r2SCAN on HSE06 geometries predicts that a Nb-for-Hf substitution complexed with a Sn-for-Hf substitution (Nb_Hf–Sn_Hf) in baddeleyite-type HfO₂ (charge -2, spin 1/2, about C1 symmetry, nucleus: O with 3 Hf at 2.07 to 2.32 Å and 1 Nb at 2.27 Å, 2.27 Å from the atom with the most spin) (remark: in a test radical the isotropic part was over 25% off the all-electron value) has an isotropic ¹⁷O hyperfine coupling a of -3.57 MHz and an axial ¹⁷O hyperfine coupling b (A∥ = a + 2b) of -3.30 MHz.

hybrid DFT (HSE06) gives a C-for-Al substitution complexed with a La-for-Al substitution (C_Al–La_Al) in α-Al₂O₃ (charge 0, spin 1/2, about C1 symmetry, nucleus: O with 3 Al at 1.79 to 1.84 Å, 2.45 Å from the atom with the most spin) an isotropic ¹⁷O hyperfine coupling a of -19.3 MHz, an axial ¹⁷O hyperfine coupling b (A∥ = a + 2b) of -5.47 MHz, a quadrupole coupling eQVzz/h of ¹⁷O of 3.76 MHz, a field-gradient asymmetry η of 0.50, a net spin on the atom (in its Voronoi cell) of 0.033 electrons and a net s spin on the atom (in its PAW sphere) of 0.002 electrons.